{"formula": "methylated amorphous SiO2 (a model of SiOCH), with 2.8 Si-CH3 and 1.4 OH per nm²", "case": "reaction O-H* + Ir(MeCp)(chd) → O-Ir(chd)* + MeCpH (Ir(MeCp)(chd) = (1,3-cyclohexadiene)(methylcyclopentadienyl)iridium), 1.45 nm² cell, gas at 10 Pa", "xc": "transition-state theory on optB88-vdW//r2SCAN+rVV10", "remark": "not checked against measurements; one patch of a glass that a learned potential made; the slab may have a lower form", "E_a for desorption of the gaseous product (Arrhenius, 250 °C) [eV]": 1.31, "common logarithm of k_des in s⁻¹ for the volatile product at 250 °C": 5.8}
{"formula": "amorphous HfO2 with 6.7 OH per nm²", "case": "reaction O-H* + HfCp(NMe2)3 → O-Hf(C5H5)(NMe2)2* + HNMe2 (HfCp(NMe2)3 = (cyclopentadienyl)tris(dimethylamido)hafnium) at a full inhibitor layer of 1-octanethiol (bound by OctSH + OH* → C8H17S* + H2O; 4.2 per nm²), less one molecule per cell,, 1.19 nm² cell", "xc": "r2SCAN+rVV10", "remark": "not checked against measurements; a spectator ligand has slipped on or left its metal; a surface atom is drawn up, over an unknown barrier; one patch of a glass that a learned potential made", "reaction energy from the separated reactants to the adsorbed products [eV]": 0.79}
{"formula": "clean (110) facet of W", "case": "reaction C8H18O3P* → C8H18O2P* + O* at a full inhibitor layer of octylphosphonic acid (bound by OctPO3H2 → PC8H18O3* + ½ H2; 5.4 per nm²), 1.48 nm² cell", "xc": "transition-state theory on rev-vdW-DF2//r2SCAN+rVV10", "remark": "r2SCAN+rVV10 missed its lab check on layers' densities and losses; an unconfirmed saddle; the saddle covers only part of the step; with estimated vibrations", "Arrhenius E_a of the forward reaction at 250 °C [eV]": 0.93, "log10 k_fwd (k_fwd in s⁻¹) at 250 °C": 4.6, "log10 of forward reaction events per site per second at 250 °C, disregarding the reverse reaction": 4.6}
{"formula": "clean (111) facet of Cu", "case": "reaction Co(CO)3(NO) → Co(CO)2(NO)* + CO* at a full inhibitor layer of aniline (bound by aniline → C6H6N* + ½ H2; 5.4 per nm²), less one molecule per cell,, 1.48 nm² cell, gas at 10 Pa", "xc": "transition-state theory on r2SCAN+rVV10", "remark": "not checked against measurements; the product can fall back, so it assumes a further step that takes 1 s; the top may be a constrained point on the way into the layer; with estimated vibrations", "log10 of the site-normalized net reaction rate in s⁻¹ at 150 °C, with competing channels neglected": -21.7, "log10 of the site-normalized net reaction rate in s⁻¹ at 250 °C, with competing channels neglected": -20.0, "log10 of the site-normalized net reaction rate in s⁻¹ at 350 °C, with competing channels neglected": -18.9}
{"formula": "pristine TiN(100)", "case": "Mo(CO)6 adsorbed on a full inhibitor layer of pivalic acid (bound by tBuCOOH → C5H9O2* + ½ H2; 3.9 per nm²), 1.78 nm² cell", "xc": "transition-state theory on optB88-vdW//r2SCAN+rVV10", "remark": "not checked against measurements; its electronic state is in doubt; the reference layer relaxed to a lower form; with estimated vibrations", "150 °C rate constant for desorption as the intact molecule, as log10(k/s⁻¹)": 11.5, "250 °C rate constant for desorption as the intact molecule, as log10(k/s⁻¹)": 12.4, "350 °C rate constant for desorption as the intact molecule, as log10(k/s⁻¹)": 13.1}
{"formula": "NH2/NH-terminated amorphous Si3N4 (4.3 NH2/nm², 4.3 NH/nm²)", "case": "reaction N-H* + MoCl5 → N-MoCl4* + HCl at a full inhibitor layer of phenol (bound by phenol → C6H5O* + H*; 1.7 per nm²), 1.16 nm² cell", "xc": "rev-vdW-DF2//r2SCAN+rVV10", "remark": "not checked against measurements; its edge-sharing tetrahedra may be unusually reactive; one patch of a glass that a learned potential made; the slab has a lower form", "E_TS relative to the separated reactants [eV]": -0.44, "activation energy E_a referenced to the adsorbed state [eV]": 0.96, "shift of the transition-state energy by the inhibitor, inhibited less uninhibited surface, each at its best site [eV]": 0.40, "reaction energy from the separated reactants to the adsorbed products [eV]": -0.90, "net reaction energy with reactants and products at infinite separation [eV]": -0.46}
{"formula": "bare Ru(0001)", "case": "reaction Hf(MeCp)2Me2 → C14H19Hf* + H* (by C-H scission; Hf(MeCp)2Me2 = dimethylbis(methylcyclopentadienyl)hafnium), 1.57 nm² cell", "xc": "RPBE//r2SCAN+rVV10", "remark": "not checked against measurements", "ΔE_rxn (separated reactants → adsorbed products, surface annealed) [eV]": 0.99}